Simulation summary

crystal & symmetry & system & experiment & theory & remark & result \\
\hline
Zr₃S₂Te₂Se₂ & P1 & - & - & r2SCAN+D3(BJ) & - & energy of mixing from Zr3S2Se4 and Zr3S2Te4 in the R3 structure 7.034 meV/atom \\
sodium niobium selenide (Na₃NbSe₄) & I4̄3m & - & - & PBEsol & - & hole mass (harmonic mean over directions) 0.605 m_e; shear modulus (Hill average) 3.23 GPa; Young's modulus (Hill average) 9.25 GPa; elastic constant C11 41.76 GPa; elastic constant C12 13.22 GPa \\
chalcopyrite zinc silicon phosphide & I4̄2d & W dopant on a Si site (WSi), 1 out of 8 & undoped ZnSiP2 (chalcopyrite, I-42d): band gap 2.05 eV (single crystal, 298 K, approximate value) & LAK & - & calculated widest gap near the Fermi level 0.592 eV; calculated gap between filled and empty levels 0.592 eV \\
H-phase Ti₂AlN & - & Pb dopant on a Ti site (PbTi), 1 out of 16 & - & PET-MAD-S 1.6 (machine-learned potential) & - & substitution energy 4.94 eV \\
UPS & P4/nmm & neutral S antisite on the P site (SP), 24-atom supercell & - & HISS & - & net spin moment of the cell 18.56 μB; largest spin moment on one atom 2.135 μB \\
VCr4Ir5 & P4/mmm & Co substituting for Ir (site 3 of 3), 20% Co & - & PBEsol & - & density of states within about 0.4 eV of the Fermi level 1.088 states/eV per atom \\
Cs2Hg3Ge2S8 & P-1 & neutral H interstitial, 30-atom cell, from the pure elements & - & LDA & doubtful: it includes the strain energy of another functional's geometry & defect formation energy 0.99 eV \\
intermetallic Ca₂AgAl₇ & P4mm & Mg dopant on an Ag site (MgAg), 1 out of 4 & - & r2SCAN & doubtful & substitution energy 1.01 eV \\
Cd3Zn3Se5Te & P3m1 & - & - & DD-r2SCANH & - & calculated widest gap near the Fermi level 1.752 eV; calculated gap between filled and empty levels 1.752 eV \\
mercury zinc selenide (HgZn₂Se₃) & Cc & Au dopant on a Hg site (AuHg), 1 out of 6 & - & HSE06 & - & substitution energy 1.69 eV \\
hcp silver & P6₃/mmc & (101̄1) slab, 6.6 Å thick film & Ag (Fm-3m): mean surface energy 1.086 J/m² & HSE06 & doubtful: it includes the strain energy of another functional's geometry & surface energy 0.82 J/m² \\
ordered Hg₀.₅Zn₀.₅S & Pmc2₁ & (010) slab, 20.7 Å thick film & - & r2SCAN+D3(BJ)-ATM & - & calculated band gap 1.23 eV \\